Computed values

crystal	system	method	remark	initial-state Si 2p binding-energy shift from the perfect crystal (one atom 2.3 Å from the defect's centre) [eV]	initial-state Si 2p binding-energy shift from the perfect crystal (mean over 2 atoms 2.4 Å from the defect's centre) [eV]	initial-state Si 2p binding-energy shift from the perfect crystal (one atom 2.5 Å from the defect's centre) [eV]	initial-state Si 2p binding-energy shift from the perfect crystal (one atom 3.2 Å from the defect's centre) [eV]	initial-state Si 2p binding-energy shift from the perfect crystal (one atom 3.3 Å from the defect's centre) [eV]
beta-Si3N4	rhodium interstitial (Rh_{i}), defect charge of -3	DFT-r2SCAN	such values missed their lab check; metastable, as the same atoms form a lower defect; the frozen core may make Si's shifts 10 to 20% too large	-2.14	-1.81	-1.55	-0.83	-1.13